Computed values

formula, symmetry, theory, bulk modulus [GPa]
Bi₃Sb₂, Cm, r2SCAN+rVV10, 36